First-principles data

## FeHfBa2O6 [Fm-3m, #225]
BEEF-vdW results
ΔE_f: -2.68 eV/atom